| crystal | symmetry | case | method | calculated minimum direct band gap [eV] |
|---|---|---|---|---|
| GeSiN2O | Cc | - | DFT-HSE06 | 5.594 |
| SrAgTaS4 | P21/m | (001) surface, 7.7 Å film | HISS+SOC | 3.475 |